PBE0-D3(BJ) on r2SCAN+rVV10 geometries gives the reaction Zr-O + HBr → Zr-Br + H-O of one molecule with one Zr-O bond in amorphous-phase ZrO2 (attack at the Zr of one ZrO7 unit, 2.18 Å bond taken as typical, leaving O shared by 3 Zr at 102° and 103° to this bond) (remark: a learned potential made the glass; the attacked bond doesn't fully break) a computed E_g(Γ) at the transition state of 5.78 eV and a computed Γ-point band gap of the product supercell of 5.80 eV. PBE0-D3(BJ) on r2SCAN+rVV10 geometries gives the reaction Hf-O + HF → Hf-F + H-O of one molecule with one Hf-O bond in amorphous-phase La2Hf2O7 (one site chosen for a low-lying TS, bond length 2.03 Å, attacked Hf neighbors: 6 O, leaving O neighbors: 1 Hf + 3 La, angles to the bond: 87°, 95°, 96°) (remark: a learned potential made the glass; the molecule falls apart with no barrier; the attacked bond doesn't fully break) a computed Γ-point band gap of the product supercell of 6.10 eV. PBE0-D3(BJ) on r2SCAN+rVV10 geometries predicts that the reaction Sn-O + H2 → Sn-H + H-O of one molecule with one Sn-O bond in amorphous-phase ZnSnO3 (one representative site: d(Sn–O) = 2 Å, attacked Sn neighbors 5 O, leaving O neighbors 2 Sn + 1 Zn, ∠Sn–O–X = 126°, 132° from this bond) (remark: a learned potential made the glass; reducing the cations instead may be far more favourable; the attacked bond doesn't fully break) has a computed E_g(Γ) at the transition state of 2.84 eV and a computed Γ-point band gap of the product supercell of 3.05 eV. PBE0-D3(BJ) on r2SCAN+rVV10 geometries predicts that the reaction C=C + HCl → C(Cl)-CH of one molecule with one C=C bond in a-C:H network whose H atomic fraction is 36% (represented by C96H54) (at one 1.37 Å bond picked for a low product, with the attacked C bonded to 1 H and 2 C, and the double bond's other C to 3 C at angles of 108° and 127° to the bond) (remark: the glass is a bond-switching model; the highest of 2 saddles) has a computed E_g(Γ) at the transition state of 3.60 eV. PBE0-D3(BJ) on r2SCAN+rVV10 geometries predicts that the reaction La-O + NH3 → La-NH2 + H-O of one molecule with one La-O bond in amorphous-phase La2Si2O7 (for one 2.43 Å La–O linkage taken as typical, its attacked La having 8 bonds to O and its outgoing O having 1 to Si and 2 to La, at 108° and 157° to the linkage) (remark: a learned potential made the glass; a higher saddle may lie on the way) has a computed E_g(Γ) at the transition state of 6.63 eV. PBE0-D3(BJ) on r2SCAN+rVV10 geometries gives the reaction Te-O + H2O → Te-OH + H-O of one molecule with one Te-O bond in amorphous TeO2 (at one 2.13 Å bond picked for a low transition state, with the attacked Te bonded to 4 O, and the leaving O to 2 Te at an angle of 112° to the bond) (remark: a learned potential made the glass) a computed gamma-point energy gap of the simulation cell before exposure to the molecule of 4.68 eV, a computed reactant-state energy gap of the cell at the Gamma point (molecule alongside) of 4.59 eV and a computed Γ-point band gap of the product supercell of 4.47 eV. PBE0-D3(BJ) on r2SCAN+rVV10 geometries gives the reaction Si-O + HBr → Si-Br + H-O of one molecule with one Si-O bond in amorphous MgSiO3 (at one 1.62 Å bond picked as typical, with the attacked Si bonded to 4 O, and the leaving O to 1 Si and 2 Mg at angles of 100° and 141° to the bond) (remark: a learned potential made the glass) a computed gamma-point energy gap of the simulation cell before exposure to the molecule of 6.43 eV. PBE0-D3(BJ) on r2SCAN+rVV10 geometries gives the reaction Ge-Se + NH3 → Ge-NH2 + H-Se of one molecule with one Ge-Se bond in amorphous-phase GeSe2 (representative scissile bond of 2.35 Å, attacked Ge center 4-fold coordinated by Se, departing Se 2-fold by Ge with a bond angle of 107°) (remark: a learned potential made the glass) a computed gamma-point energy gap of the simulation cell before exposure to the molecule of 2.25 eV, a computed reactant-state energy gap of the cell at the Gamma point (molecule alongside) of 2.29 eV and a computed Γ-point band gap of the product supercell of 2.45 eV.